Computed values

We ran ωB97M-V//ωB97X-D3(BJ) on the gas-phase dissociation SnF(OH)⁻ → Sn(OH)⁻ + F (remark: not checked against measurements) and found that its dissociation energy (T = 0 K) is 5.28 eV. We ran ωB97M-V//ωB97X-D3(BJ) on the gas-phase dissociation TiCpH3⁺ (rearranged) → TiH3 + Cp⁺ (remark: not checked against measurements; unsure, as CCSD(T) disagrees) and found that its dissociation energy (T = 0 K) is 5.43 eV. When the gas-phase dissociation ZrCpBr3⁺ → ZrCpBr2⁺ + Br is calculated with ωB97M-V//ωB97X-D3(BJ) (remark: not checked against measurements), the dissociation energy (T = 0 K) is 1.58 eV. We ran ωB97M-V//ωB97X-D3(BJ) on the gas-phase dissociation MoOBr⁺ → MoBr⁺ + O (remark: not checked against measurements; unsure, as CCSD(T) disagrees) and found that its dissociation energy (T = 0 K) is 5.78 eV. We ran ωB97M-V//ωB97X-D3(BJ) on F⁺ elimination from WF3(NH2)⁺ in vacuum to yield WF2(NH2) (remark: not checked against measurements; a ground state's spin is unsure) and found that its dissociation energy (T = 0 K) is 14.80 eV. When the gas-phase dissociation InF3(NCMe)⁺ → InF3⁺ + MeCN (NCMe: acetonitrile) is calculated with ωB97M-V//ωB97X-D3(BJ) (remark: not checked against measurements), the dissociation energy (T = 0 K) is 2.75 eV. We ran ωB97M-V//ωB97X-D3(BJ) on the gas-phase dissociation GaCl3(thf)⁺ → GaCl3 + THF⁺ (thf: tetrahydrofuran) (remark: not checked against measurements) and found that its dissociation energy (T = 0 K) is 0.44 eV. When the gas-phase dissociation Cu(acac)(CO)⁺ → Cu(acac) + CO⁺ (acac: acetylacetonato) is calculated with ωB97M-V//ωB97X-D3(BJ) (remark: not checked against measurements), the dissociation energy (T = 0 K) is 7.76 eV. When the gas-phase dissociation CrO2Cl⁺ → CrO2⁺ + Cl is calculated with ωB97M-V//ωB97X-D3(BJ) (remark: not checked against measurements; the double hybrid and the other functionals disagree; unsure, as CCSD(T) disagrees), the dissociation energy (T = 0 K) is 2.52 eV. We ran ωB97M-V//ωB97X-D3(BJ) on gas-phase fragmentation of the MoSF3⁻ anion to S⁻ and neutral MoF3 (remark: not checked against measurements) and found that its dissociation energy (T = 0 K) is 4.20 eV. We ran ωB97M-V//ωB97X-D3(BJ) on the gas-phase dissociation CH2ClI⁻ (in loosely held pieces) → CHClI⁻ + H (remark: not checked against measurements) and found that its dissociation energy (T = 0 K) is 3.59 eV. We ran ωB97M-V//ωB97X-D3(BJ) on gas-phase bond cleavage in Ta(CF3)F4⁺ yielding neutral F and a rearranged isomer of Ta(CF3)F3⁺ (remark: not checked against measurements) and found that its dissociation energy (T = 0 K) is 2.76 eV.